{"formula": "full-Heusler Rh2MnSb", "sg": "Fm-3m", "xc": "r2SCAN meta-GGA", "nearest neighbours (Rh–Mn) [Å]": 2.72, "nearest neighbours (Rh–Sb) [Å]": 2.72}